{"compound": "Lu2Sc4SiS5(10-1) surface", "space_group": "No. 8", "method": "DFT (r2SCAN)", "γ_surf [J m-2]": 0.73}
{"compound": "magnesium nickel beryllium germanide Mg2NiBeGe2", "space_group": "No. 115", "system": "(112) facet, nonmagnetic calculation", "method": "DFT (r2SCAN)", "γ_surf [J m-2]": 1.09}
{"compound": "Ho2O2(SO4)", "space_group": "C2/c", "system": "(20-1) surface", "method": "DFT (r2SCAN)", "γ_surf [J m-2]": 0.83}
{"compound": "rubidium indium antimonide RbInSb4", "space_group": "No. 5", "system": "(11-2) facet", "method": "r2SCAN+rVV10", "remark": "may be polar", "γ_surf [J m-2]": 0.38}
{"compound": "titanium niobium carbide TiNb2C3", "space_group": "No. 71", "system": "(010) facet", "method": "DFT (r2SCAN)", "γ_surf [J m-2]": 1.66}
{"compound": "manganese beryllium boride MnBeB3", "space_group": "No. 8", "system": "(11-1) facet, nonmagnetic calculation", "method": "DFT (r2SCAN)", "γ_surf [J m-2]": 2.35}
{"compound": "LuBO3(310) surface", "space_group": "No. 63", "method": "DFT (r2SCAN)", "γ_surf [J m-2]": 0.95}
{"compound": "molybdenum technetium beryllium silicide MoTc4BeSi2", "space_group": "No. 140", "system": "(110) facet", "method": "DFT (r2SCAN)", "γ_surf [J m-2]": 2.48}
{"compound": "ScZrNi4B4C2", "space_group": "P4/mmm", "system": "(001) surface, no spin", "method": "DFT (r2SCAN)", "γ_surf [J m-2]": 1.99}
{"compound": "phenacite (Be2SiO4)", "system": "(0001) facet", "method": "DFT (r2SCAN)", "γ_surf [J m-2]": 1.44}
{"compound": "yttrium nickel zirconium oxide Y4Ni3ZrO14", "space_group": "No. 53", "system": "(201) facet, nonmagnetic calculation", "method": "r2SCAN+U", "remark": "may be polar", "γ_surf [J m-2]": 1.54}
{"compound": "Cs5CuNi2Al2O10(011) surface", "space_group": "No. 1", "method": "DFT (r2SCAN)", "γ_surf [J m-2]": 0.26}
{"compound": "NiCr2GeO6(10-14) surface", "space_group": "No. 146", "method": "r2SCAN+U", "remark": "may be polar", "γ_surf [J m-2]": 1.88}
{"compound": "Ca6La6ScGa6Al6Hf6SbO48", "space_group": "P1", "system": "(100) surface", "method": "DFT (r2SCAN)", "γ_surf [J m-2]": 1.37}
{"compound": "Heusler Co2FeSi(331) surface", "method": "DFT (r2SCAN)", "γ_surf [J m-2]": 2.60}
{"compound": "V2Mn5Co2Ga3 intermetallic", "space_group": "No. 107", "system": "(101) facet", "method": "DFT (r2SCAN)", "γ_surf [J m-2]": 2.03}
{"compound": "MgNi", "space_group": "Pm-3m", "system": "(211) surface", "method": "DFT (r2SCAN)", "γ_surf [J m-2]": 1.58}
{"compound": "LiAgCo2O4", "space_group": "P63/mmc", "system": "(0001) surface, no spin", "method": "r2SCAN+U", "γ_surf [J m-2]": 1.21}
{"compound": "yttrium rhenium boride YReB2", "space_group": "No. 62", "system": "(101) facet", "method": "DFT (r2SCAN)", "γ_surf [J m-2]": 2.27}
{"compound": "NbTe5", "space_group": "Cmcm", "system": "(041) surface", "method": "r2SCAN+rVV10", "γ_surf [J m-2]": 0.20}
{"compound": "Li4ZnGa2 intermetallic", "space_group": "No. 160", "system": "(11-20) facet", "method": "DFT (r2SCAN)", "γ_surf [J m-2]": 0.85}
{"compound": "barium yttrium oxide Ba3Y4O9", "space_group": "No. 182", "system": "(10-14) facet", "method": "DFT (r2SCAN)", "remark": "may be polar", "γ_surf [J m-2]": 1.02}
{"compound": "titanium copper oxide Ti3Cu2O", "space_group": "No. 213", "system": "(110) facet", "method": "DFT (r2SCAN)", "γ_surf [J m-2]": 2.01}
{"compound": "SO2Cl2(001) surface", "space_group": "No. 43", "method": "r2SCAN+rVV10", "remark": "may be polar", "γ_surf [J m-2]": 0.21}
{"compound": "(BF3)(CF4)2(ClO2F)", "space_group": "No. 1", "system": "(112) facet", "method": "r2SCAN+rVV10", "γ_surf [J m-2]": 0.09}
{"compound": "PdGa", "space_group": "P213", "system": "(100) surface", "method": "DFT (r2SCAN)", "γ_surf [J m-2]": 1.18}
{"compound": "CsMgBi intermetallic", "space_group": "No. 198", "system": "(111) facet", "method": "DFT (r2SCAN)", "remark": "may be polar", "γ_surf [J m-2]": 0.32}
{"compound": "BaBi3O4SeI(100) surface", "space_group": "No. 12", "system": "same orientation, cut at a different position", "method": "DFT (r2SCAN)", "remark": "perhaps lowered by a distortion", "γ_surf [J m-2]": 0.23}
{"compound": "TlAlTe2", "space_group": "I4/mcm", "system": "(110) surface", "method": "r2SCAN+rVV10", "γ_surf [J m-2]": 0.29}
{"compound": "CuTaCOF6(210) surface", "space_group": "No. 198", "method": "r2SCAN+U+rVV10", "γ_surf [J m-2]": 0.14}
{"compound": "IrTeSe(001) surface", "space_group": "No. 62", "method": "r2SCAN+rVV10", "γ_surf [J m-2]": 0.83}
{"compound": "yttrium scandium oxide Y3ScO6", "space_group": "No. 148", "system": "(21-34) facet", "method": "DFT (r2SCAN)", "γ_surf [J m-2]": 1.36}